DFT results

When orthorhombic GeSi5(100) surface [Imm2] (3.9 Å layer with hydrogen surface passivation) is calculated with PBE0@PBE, the ionization energy is 5.84 eV.
When a freestanding sheet of HfS2 is calculated with DFT (LDA), the ionization energy is 6.41 eV.